Simulation summary

1. terbium arsenide (100) [Fm-3m] on calcium sulfide (100) [Fm-3m], coincidence cell 2: r2SCAN+rVV10 with HSE06 band edges (remark: this method failed a lab check: a barrier's change between two metals on one substrate; 4f levels left out) electron barrier 1.60 eV, hole barrier 1.80 eV
2. Pd3B(010) [Pnma] on AgYTe2(100) [P-42_1m]: r2SCAN+rVV10 with HSE06 band edges (remark: this method failed a lab check: a barrier's change between two metals on one substrate) electron barrier 0.731 eV, hole barrier 0.706 eV
3. Co2FeAl(111) [Fm-3m] on boron nitride (110) [F-43m]: r2SCAN+rVV10 with HSE06 band edges (remark: this method failed a lab check: a barrier's change between two metals on one substrate) electron barrier 2.97 eV, hole barrier 2.82 eV
4. Zr2InN(0001) [P6_3/mmc] on strontium stannate (010) [Pnma], coincidence cell 2: r2SCAN+rVV10 with HSE06 band edges (remark: this method failed a lab check: a barrier's change between two metals on one substrate) electron barrier -0.144 eV, hole barrier 3.72 eV
5. film of titanium disilicide on zinc sulfide (001): r2SCAN with HSE06 band edges (remark: this method failed a lab check: a barrier's change between two contacts on one III–V crystal; this method failed a lab check: a barrier's change between two nitrides or other such compounds on Si or Ge) electron barrier 1.08 eV, hole barrier 2.28 eV
6. tantalum nitride (10-10) [P-62m] on gallium fluoride (10-11) [R-3c], coincidence cell 2: r2SCAN+rVV10 with HSE06 band edges (remark: this method failed a lab check: a barrier's change between two metals on one substrate) electron barrier 0.434 eV, hole barrier 7.33 eV
7. Cmcm SrSn(111) on Fm-3m NaF(100): r2SCAN+rVV10 with HSE06 band edges (remark: this method failed a lab check: a barrier's change between two metals on one substrate) electron barrier 2.50 eV, hole barrier 6.34 eV
8. silver(100) [Fm-3m] on scandium fluoride (100) [Pm-3m]: r2SCAN+rVV10 with HSE06 band edges (remark: this method failed a lab check: a barrier's change between two metals on one substrate) electron barrier 1.49 eV, hole barrier 7.30 eV